We ran r2SCAN+U on Rb2Pu3AsO12 (P-1) and found that its formation energy per atom is -2.35 eV atom⁻¹.
We ran r2SCAN+rVV10 on orthorhombic MnRb2GeS4 (Fddd, #70) and found that its formation energy per atom is -1.07 eV atom⁻¹.
When monoclinic ZnCr2Se4O12 (Pc, #7) is calculated with r2SCAN+U, the formation energy per atom is -1.39 eV atom⁻¹.
We ran r2SCAN+rVV10 on triclinic C30H24Cl2CuN4O2 (P-1, #2) and found that its formation energy per atom is -0.09 eV atom⁻¹.
We ran r²SCAN on NZP-type RbZr2P3O12 and found that its formation energy per atom is -2.97 eV atom⁻¹.
We ran r²SCAN on rhombohedral Y8CSe3S4 (R-3m, #166) and found that its formation energy per atom is -2.00 eV atom⁻¹.
When Ba6RhAg3 (P21/c) is calculated with r²SCAN, the formation energy per atom is -0.21 eV atom⁻¹.
We ran r2SCAN+rVV10 on triclinic HfAg2RbCl8 (P-1, #2) and found that its formation energy per atom is -1.55 eV atom⁻¹.
When monoclinic Y2Tl3SbS6 (C2/m, #12) is calculated with r2SCAN+rVV10, the formation energy per atom is -1.29 eV atom⁻¹.
We ran r²SCAN on hexagonal Sn4Ga2Mn6Hf (P6/mmm, #191) and found that its formation energy per atom is -0.15 eV atom⁻¹.
We ran r2SCAN+rVV10 on triclinic C11H16N2O3 (P-1, #2) and found that its formation energy per atom is -0.29 eV atom⁻¹.
We ran r2SCAN+U+rVV10 on monoclinic CoKBr2F (P2_1/m, #11) and found that its formation energy per atom is -1.65 eV atom⁻¹.